Computed values

compound; space group; system; functional; remark; result
single manganese adatom on the fluorine-terminated (111) surface of silicon (one fluorine atom per top-layer atom); -; -; transition-state theory on rev-vdW-DF2 with r2SCAN+rVV10's prefactor; "the same calculation in r2SCAN+rVV10 missed its lab check on barriers; functionals disagree on its spin; an idealized termination; only a scale, as the barrier is under 3 kT"; single-path hopping rate in the most favorable direction at 400 °C 1.2e+11 s⁻¹
cubic boron nitride; -; C(B)-C(B) associate, charge -1, spin 1/2, about C1 symmetry, nucleus: B with 4 N at 1.55 to 1.59 Å, 2.61 Å from the atom with the most spin; DD-PBE0 on HSE06 geometries; this charge is never the stable one; "isotropic ¹¹B hyperfine coupling constant 26.2 MHz; ¹¹B anisotropic hyperfine constant b (A∥ = a + 2b) 2.69 MHz; ¹¹B quadrupolar coupling constant CQ 0.59 MHz; spin-up minus spin-down electron count in the atom's Voronoi cell 0.022 electrons"
dissociative electron capture by ZnCl(NC4H8) in the gas phase giving ZnCl + NC4H8⁻; -; ligand: pyrrolidino; CCSD(T)//ωB97X-D3(BJ); not checked against measurements; reaction threshold energy from thermochemistry at 0 K 2.47 eV
wurtzite aluminium nitride; P63mc, no. 186; W(Al) defect, charge +2, spin 1/2, about Cs symmetry, nucleus: Al with 4 N at 1.85 to 1.99 Å, 3.05 Å from the atom with the most spin, mean of 2 alike; PBEsol on HSE06 geometries; -; "aluminum-27 nuclear quadrupole coupling eQV_zz/h 11.8 MHz; spin-up minus spin-down electron count in the atom's Voronoi cell 0.005 electrons"
the second transition state in the aqueous cleavage of the Si-C bond of Si(OH)3-CF3 (a cluster model of a low-k film, as made or after a plasma) by HF2⁻; -; "3 further explicit waters, etchant at 1 mol/L, associative path; at this point: Si-C breaks and H transfer"; B3LYP-D4/C-PCM; -; "Si–C_LG distance (LG: leaving group) 2.860 angstrom; magnitude of the imaginary wavenumber 149 cm^-1"
m-hafnium(IV) oxide; -; F(O)-Sc(Hf) associate, charge -1, spin 1/2, on the O site with 3 Hf at a mean 2.08 Å, about C1 symmetry, nucleus: F with 1 Sc at 2.19 Å and 2 Hf at 2.19 to 2.23 Å, part of the defect, 2.19 Å from the atom with the most spin; PBEsol on HSE06 geometries; -; spin-up minus spin-down electron count in the atom's Voronoi cell 0.009 electrons
amorphous indium zinc oxide with an atomic In:Zn ratio of 2:1; -; "In atom (bonded to 6 O; 4.00 Å from the defect) at an O vacancy (charge +2; the missing O was bonded to 3 In and 1 Zn; nearest metals Zn at 2.0 Å, In at 2.4 Å, In at 2.5 Å, In at 2.6 Å and In at 3.3 Å)"; LAK on r2SCAN geometries; "such values missed their lab check, which had only other elements; a learned potential made the glass; the sign means little, as η is near 1"; C_Q(¹¹⁵In) -253 MHz
SiOₓ glass (x = 1.75, simulated as Si40O70); -; reaction Si-Si + NH3 → Si-NH2 + H-Si of one molecule with one Si-Si bond, at one 2.32 Å bond picked as typical, with the attacked Si bonded to 3 O and 1 Si, and the leaving Si to 2 O and 2 Si at angles of 106°, 106° and 117° to the bond; PBE0-D3(BJ) on r2SCAN+rVV10 geometries; the glass is a bond-switching model; "calculated HOMO–LUMO gap at Γ of the initial molecule-free cell 6.75 eV; calculated Γ-point band gap of the supercell in the pre-reaction complex 6.76 eV; calculated Eg(Γ) of the product cell 7.11 eV"
In2O3(111) (bixbyite, Ia-3, fluorinated surface, 3.4 F/nm²); -; reaction In(tfac)2* + F* + Htfac(g) → In(tfac)3* + HF(g) (tfac = trifluoroacetylacetonate) at a top In atom (originally bonded to 3 O and 3 F), 1.78 nm² cell; HSE06-D3(BJ)//r2SCAN+rVV10; "not checked against measurements; a state may be metastable"; ligand-uptake reaction energy 1.63 eV
zinc blende gallium monophosphide; -; Au(i) defect, in the lowest form on its migration path; DFT (PBEsol); "a rival form or path lies close; not checked against measurements"; "defect relaxation volume in charge state -1 at EF = E_VBM 21.0 Å³; trace of the relaxation volume tensor for q = -1, EF at the CBM 24.4 Å³"
Ti on the Al site at the coincidence interface between Al3Sc(111) and Ta-terminated TaN(0001) in the WC structure; -; one solute atom per 0.87 nm², matched at 1:4 surface cells, rotated by 0°, TaN strained by -1.6% and -1.6%; DFT (PBEsol); "the same calculation in r2SCAN missed its lab check; an idealized interface, with no sites tried inside the TaN; the conductor would break within itself first"; Rice-Wang embrittlement energy per solute atom, signed negative for embrittlers and positive for cohesion enhancers, solute ending up on the Al3Sc fracture surface 0.12 eV
interstitial F in amorphous Ga-Zn oxide (Ga:Zn = 1:1); -; Fermi level at the conduction band minimum, against ½F2; HSE06 (relaxed in HSE06); "a learned potential made the glass; not checked against measurements"; SD of E_form over sites (charge state -1) 0.31 eV
anatase titanium(IV) oxide; I41/amd, no. 141; Sc(Ti) defect, net spin 1 μB at charge 0 and 0 μB at charge -1; r2SCAN meta-GGA; "the same atoms are lower as another defect; such barriers missed their lab check, and real ones can be far lower"; Eb,n (classical, CC diagram, q = 0 before capture) 0.31 eV
single He atom on a freestanding 1H-WSe2 monolayer with one Se vacancy in the top surface; -; in its physisorption well on the upper side; HSE06-D3(BJ) on r2SCAN+rVV10 geometries; -; calculated electronic bandgap at the Gamma point (periodic sheet, 80 atoms) 1.74 eV
uncovered (0001) surface of the hexagonal phase of La2O3; -; ordered monolayer of the carboxylic acid C5H10O2 (R-COOH → RCOO* + H*, R = butyl, H* on a surface anion), 2.99 molecules per nm², 2 per cell; optB88-vdW on rev-vdW-DF2 geometries; "this kind of calculation missed its lab check; such changes were mostly too negative; includes a rearrangement of the surface"; work function shift relative to the uncoated surface, from the vacuum potential step in the absence of band bending -0.91 eV
Au(111) clean surface; -; reaction WCl5 → WCl4* + Cl* (dissociative adsorption), 1.16 nm² cell; transition-state theory on rev-vdW-DF2//r2SCAN+rVV10; r2SCAN+rVV10 missed its lab check on barriers; "log10 k (s⁻¹) for barrier crossing from the adsorbed state, 300 °C 7.1; log10 k (s⁻¹) for barrier crossing from the adsorbed state, 400 °C 7.8"
4H-carborundum; P63mc, no. 186; O(C)-Ti(Si) associate, 4H polytype, charge +1, spin 1/2, on the hexagonal site of C and the quasi-cubic site of Si, about Cs symmetry, nucleus: Si with 4 C at 1.83 to 1.91 Å, 3.11 Å from the atom with the most spin, mean of 2 alike; HSE06 hybrid DFT; the isotropic part lacks core polarization; "A_iso(²⁹Si) -24.0 MHz; anisotropic ²⁹Si hyperfine constant b (A∥ = a + 2b) -1.25 MHz"
NbSi2; P6222; Ru on Nb's site, rich limits set by the pure elements or spontaneous vacancies, ignoring other compounds; PBEsol on r2SCAN geometries; not checked against measurements; "defect formation energy of dissolved Ru, Nb-rich chemical potentials, bulk Ru reference 0.77 eV; defect formation energy of dissolved Ru, Si-rich chemical potentials, bulk Ru reference -1.20 eV"
amorphous mixed oxide of indium, gallium and zinc in the atomic proportions 3:1:1; -; "O atom (bonded to 2 In and 2 Zn; 3.15 Å from the defect) at interstitial H (charge -1; as H on metal; nearest metals In at 1.8 Å, In at 2.0 Å, Ga at 3.2 Å, Zn at 3.3 Å and Ga at 3.5 Å)"; HSE06 on r2SCAN geometries; "such values missed their lab check; a learned potential made the glass; usually not the lowest form at this charge"; C_Q(¹⁷O) 2.90 MHz
the reaction HCOOH* → HCOO* + H* on Ir(111) precovered with 7.8 Cl per nm²; -; 1.03 nm² cell; RPBE//rev-vdW-DF2; "the search may have missed a lower arrangement of the layer; it binds differently on the clean surface"; ΔEa,app (covered − clean), with gas-phase reference states 1.61 eV
bare Mo(110); -; band of the symmetric Si-C stretch of CH3 bonded to Mo and Si (one mode per cell) at the reacting site after the step SiMe3(NMe2) → SiMe3* + NMe2*, 1.1 nm² cell; r2SCAN+rVV10; the product may have lower forms; "⟨d⟩ of the stretching bonds 1.921 angstrom; longitudinal Cartesian force constant between the bonded atoms 9.9 eV/Å²"
zinc blende aluminium arsenide; F-43m, no. 216; Ti(Al) defect, net spin 0 μB at charge +1 and 1 μB at charge 0; HSE06 hybrid DFT; such values missed their lab check; "photoluminescence linewidth at 0 K for recombination of a conduction-band electron with the defect in charge state +1 0.17 eV; FWHM at 0 K of the luminescence from hole capture by a centre of charge 0 0.17 eV"
NH2/NH-terminated β-Si3N4(0001) (6.0 NH2 nm⁻², 6.0 NH nm⁻²); -; band of the scissor of NH2 bonded to Si (2 modes per cell) at the reacting site after the step N-H* + Si(nPr)(OMe)3 → N-Si(nPr)(OMe)2* + MeOH, 1.5 nm² cell; DFT (PBEsol); "such values missed their lab check in r2SCAN+rVV10; the product may have lower forms"; mean harmonic wavenumber weighted by IR intensity 1440 cm^-1
hydroxylated (0001) surface of α-Al2O3 at a bridging OH coverage of 15.3 nm⁻²; -; "band of the O-H stretch of hydrogen-bonded OH bonded to two Al (the higher in wavenumber of 2 such; one mode per cell) at the reacting site after the step O-H* + SiPh(OMe)3 → O-SiPh(OMe)2* + MeOH, 1.4 nm² cell"; DFT (PBEsol); the product may have lower forms; ⟨d⟩ of the stretching bonds 0.976 angstrom